Calculated properties

| Formula | Symmetry | Case | Theory | Remark | Result |
|---|---|---|---|---|---|
| Mg3Zn3S4Se2 | Cm | Al substituting for Zn (site 1 of 3), 16.7% Al | HSE | - | theoretical occupied-unoccupied gap 0.000 eV |
| Ba6Ni5O15 | R32 | - | GGA-PBEsol | - | theoretical occupied-unoccupied gap 0.015 eV |
| BaTiV2O8 | C2/m | neutral antisite vanadium on the Ti sublattice, 48-atom simulation cell | DSH | - | theoretical occupied-unoccupied gap 5.161 eV; net spin magnetization integrated over the cell 1 Bohr magnetons; largest atomic spin magnetic moment 0.879 Bohr magnetons |
| GdBiO3 | Cm | neutral Gd monovacancy, 30-atom simulation cell | DD-RSH-CAM | - | theoretical occupied-unoccupied gap 2.115 eV; net spin magnetization integrated over the cell 36 Bohr magnetons; largest atomic spin magnetic moment 6.980 Bohr magnetons |
| SrCaCu2As2 | P-3m1 | neutral antisite Cu on the As sublattice, 24-atom simulation cell | HSE | - | theoretical occupied-unoccupied gap 0.000 eV |
| CaPdF5 | C2/c | substitutional O impurity at the F site (site 1 of 3), dopant: O, 10% | HISS | - | theoretical occupied-unoccupied gap 3.035 eV; net spin magnetization integrated over the cell 1 Bohr magnetons; largest atomic spin magnetic moment 0.696 Bohr magnetons |
| Na2TaBiO6 | R3 | substitutional Ge impurity at the Bi site, substituted fraction x = 1/4 | BLYP | - | theoretical occupied-unoccupied gap 0.000 eV |
| CaMg2S3 | Immm | neutral Ca monovacancy, 30-atom simulation cell | r2SCANh | - | theoretical occupied-unoccupied gap 0.000 eV |
| In7GaAs5Sb3 | Pm | neutral In vacancy (site 7 of 7), 32-atom cell | r2SCAN+SOC | - | theoretical occupied-unoccupied gap 0.000 eV |
| Cd2Hg2SeTe3 | Pm | substitutional Ag impurity at the Cd site (next to 1 Se and 3 Te), substituted fraction x = 1/8 | HSE | doubtful | theoretical occupied-unoccupied gap 0.000 eV |
| Cd3STe2 | P1 | I substituting for Te (site 1 of 4), 1 in 8 | DFT-LDA | - | theoretical occupied-unoccupied gap 0.000 eV |
| famatinite InGa3As4 | - | substitutional Al impurity at the Ga site (site 2 of 2), substituted fraction x = 1/12 | DFT-LDA | - | theoretical occupied-unoccupied gap 0.042 eV |
| Mg3Nb6O11 | P-3m1 | substitutional Cu impurity at the Mg site (4-fold site), substituted fraction x = 1/6 | HSE | - | theoretical occupied-unoccupied gap 0.000 eV; largest atomic spin magnetic moment 0.055 Bohr magnetons |
| Pb6SnTe7 | R-3 | substitutional Bi impurity at the Te site (next to 5 Pb and 1 Sn), substituted fraction x = 1/14 | HSE | - | theoretical occupied-unoccupied gap 0.000 eV |
| Sn5Ge3Si4 | P1 | neutral Si monovacancy (next to 2 Ge, 1 Si and 1 Sn), 24-atom simulation cell | TM | - | theoretical occupied-unoccupied gap 0.000 eV |
| NbOBrI2 | C2 | substitutional Sn impurity at the Nb site, dopant: Sn, 16.7% | HSE06+D3(BJ) | - | theoretical occupied-unoccupied gap 0.000 eV |
| BaSnO3 | P4/mmm | In substituting for Sn, under -3% of biaxial strain in the (001) plane, 25% In | PBEsol0 | - | theoretical occupied-unoccupied gap 0.000 eV |
| In5GaP4As2 | P-4m2 | substitutional Ge impurity at the P site (next to 4 In), substituted fraction x = 1/8 | GGA-PBEsol | - | theoretical occupied-unoccupied gap 0.000 eV |
| 3R-copper(I) gallium oxide | - | substitutional Na impurity at the Ga site, dopant: Na, 25% | CAM-B3LYP | - | theoretical occupied-unoccupied gap 1.831 eV; net spin magnetization integrated over the cell 2 Bohr magnetons; largest atomic spin magnetic moment 0.496 Bohr magnetons |
| CuHg2BSe4 | I-4 | substitutional Ga impurity at the B site, substituted fraction x = 1/5 | DFT-LDA | - | theoretical occupied-unoccupied gap 0.000 eV |
| nickel diselenide (NiSe2) | - | substitutional Br impurity at the Se site in a sheet, dopant: Br, 3.12% | r²SCAN | - | theoretical occupied-unoccupied gap 0.097 eV |
| Sr2FeTaO6 | Fm-3m | neutral O monovacancy, 30-atom simulation cell | r2SCAN+rVV10 | not the ground state; doubtful: the run may have ended in a false, metastable or unconverged electronic or spin state | theoretical occupied-unoccupied gap 0.000 eV |
| Y7FeI12 | R-3 | substitutional Zr impurity at the Y site (6-fold site), substituted fraction x = 1/14 | r2SCAN0 | - | theoretical occupied-unoccupied gap 0.653 eV; net spin magnetization integrated over the cell 7 Bohr magnetons; largest atomic spin magnetic moment 1.964 Bohr magnetons |
| WSTe | P-6m2 | - | rVV10 | - | theoretical occupied-unoccupied gap 0.000 eV |
| PbCdSn2Se4 | Pmmm | neutral Sn monovacancy, 32-atom simulation cell | GGA-PBEsol | - | theoretical occupied-unoccupied gap 0.000 eV |
| Ga3P2As | P63mc | neutral As vacancy, 36-atom cell | M08-SO | - | theoretical occupied-unoccupied gap 0.000 eV; largest atomic spin magnetic moment 0.153 Bohr magnetons |
| FeSi-type ruthenium monosilicide | P2_13 | substitutional Mo impurity at the Si site, substituted fraction x = 1/16 | HSE | - | theoretical occupied-unoccupied gap 0.000 eV |
| In7AlP2Sb6 | Pm | substitutional Se impurity at the P site (next to 4 In), substituted fraction x = 1/4 | HSE | - | theoretical occupied-unoccupied gap 0.000 eV |
| Cu2ZnGeTe4 | I-42m | - | PBEsol+D3(BJ) | - | theoretical occupied-unoccupied gap 0.000 eV |
| HfTi7Al2N6 | P3m1 | substitutional C impurity at the N site (site 2 of 6), dopant: C, 4.17% | HSE | - | theoretical occupied-unoccupied gap 0.000 eV; largest atomic spin magnetic moment 0.057 Bohr magnetons |
| AlSeO4F | P-1 | neutral native F interstitial, 28-atom simulation cell | DFT-LDA | - | theoretical occupied-unoccupied gap 0.835 eV |
| In2Ga3As4Sb | I-4m2 | - | DFT-LDA | - | theoretical occupied-unoccupied gap 0.000 eV |